1. tetragonal SnNiRu2 (P4/mmm, no. 123): HISS (remark: without LO-TO splitting) ω_max(Γ) 285 cm-1